Formula  Space group  System  Theory  Remark  Result
Hf2Ta2C3  I4/mmm, #139  -  SevenNet-0 (machine-learned potential)  -  compression modulus 248 GPa
AgGaSe2  P3m1, #156  -  rev-vdW-DF2  -  density of states N(E) averaged over approximately E_F ± 0.4 eV 0.189 states/eV per atom
ScIn2AlN4  R-3m, #166  -  PBEsol  -  effective mass of electrons 0.49 m_0
Sr2CuO2Cl  R-3m, #166  -  PBEsol  -  compression modulus 55 GPa
Na2GeMoN4  I-4, #82  -0.8% uniaxial strain along [001]  M06  -  calculated direct gap E_g,dir 3.983 eV
MgZn5S2Se2Te2  C2  -  HSE06  -  ρ 4.701 g cm⁻³; avg. NN distance r_NN 2.468 Å; unit cell dimension a 5.822 Å; unit cell dimension b 17.26 Å; cell length c 5.823 Å; ∠(a, c) of the conventional cell 90.12 degrees
MgCd2ZnO4  Imma, #74  -  PBEsol  -  formation energy -1.5 eV per atom
Zr3Pt2PdZn3  P-62m, #189  -  r²SCAN  -  average volume per atom 17 Å3/atom
GaAl2BP4  R3m  -  r²SCAN  -  formation energy -0.4 eV per atom
PoAlGaS4  I-4, #82  -  DD-RSH-CAM  -  calculated VBM–CBM gap 2.8 eV
ZrTiRu2N4  Pmmm  -  HSE06  -  calculated VBM–CBM gap 0.0 eV
Sc2GaC  R3m, #160  -  LDA  -  formation energy -0.6 eV per atom
VSnS2Se2  P-3m1, #164  on the lattice of NbSnS2Se2  rVV10  without LO-TO splitting  highest phonon wavenumber at q = 0 (without LO–TO splitting) 337 cm-1
SrNaN  I4mm, #107  -  WC  -  formation energy 0.0 eV per atom
K2Mg2Si2O7  P-31m, #162  -  TM  -  average volume per atom 11 Å3/atom
Na2ZnSnSTe3  Cm, #8  on the lattice of Ag2ZnSnSTe3  r²SCAN  -  min. optical phonon freq. at Γ (imag. as negative) 19.77 cm-1